## ordered Mo₀.₅W₀.₅N (P3m1), 4 + 4 superlattice
BLYP results
DOS near E_F (about ±0.4 eV): 0.381 states/eV per atom

## GaSbAl₂N₂As₂ (P3m1), 1 + 1 superlattice
DFT-PBEsol results
DOS near E_F (about ±0.4 eV): 0.137 states/eV per atom

## MoGeSi (I4mm)
PBE+SOC results
DOS near E_F (about ±0.4 eV): 0.178 states/eV per atom

## L12 Ni3Fe (Pm-3m)
revPBE results
DOS near E_F (about ±0.4 eV): 0.820 states/eV per atom
spin polarisation in the vicinity of the Fermi level: -59.55 %
largest single-site spin moment (m_max): 2.890 μ_B
lab value: ordered moment = 2.97 μB (Cu3Au type (L1_2), for Fe, 298 K, neutron diffraction and magnetization)

## Cu₃Se₂ (P4mm)
PBEsol+SOC results
DOS near E_F (about ±0.4 eV): 0.463 states/eV per atom

## TiSnS2Te2 (P3m1)
PBE+D3(BJ) results
DOS near E_F (about ±0.4 eV): 0.462 states/eV per atom

## NiCoGeSi (Pm), 1 + 1 superlattice
DFT-PBEsol results
DOS near E_F (about ±0.4 eV): 0.427 states/eV per atom

## VAlSe₄ (P2/m)
PBE+D3(BJ) results
DOS near E_F (about ±0.4 eV): 0.500 states/eV per atom
spin polarisation in the vicinity of the Fermi level: 28.15 %
largest single-site spin moment (m_max): 0.496 μ_B

## PtPdGeSi (Pm), 2 + 2 superlattice
DFT-r2SCAN results
DOS near E_F (about ±0.4 eV): 0.245 states/eV per atom

## Au₃Pd₃Ir₄ (Pmmm), 1 + 1 superlattice
DFT-PBEsol results
DOS near E_F (about ±0.4 eV): 1.285 states/eV per atom

## WNbSe₂S₂ (P-6m2), 4 + 4 superlattice
PW91 results
DOS near E_F (about ±0.4 eV): 0.386 states/eV per atom

## B2 MgLi (Pm-3m)
PBE+D4 results
DOS near E_F (about ±0.4 eV): 0.407 states/eV per atom

## PtSnSSeTe₂ (P3m1), 1 + 1 superlattice
DFT-r2SCAN results
DOS near E_F (about ±0.4 eV): 0.339 states/eV per atom

## PdNiPt₂Si₄ (Pm), 1 + 1 superlattice
DFT-PBEsol results
DOS near E_F (about ±0.4 eV): 0.277 states/eV per atom

## orthorhombic PdGe
DFT-PBE results
DOS near E_F (about ±0.4 eV): 0.279 states/eV per atom

## Al₄V₂ScHfSb₄ (C222), 2 + 2 superlattice
DFT (LDA) results
DOS near E_F (about ±0.4 eV): 0.528 states/eV per atom